Computed values

Ag3Cu2F9 in R-3c, No. 167 | DFT-HSE06 | calculated Eg^dir: 1.98 eV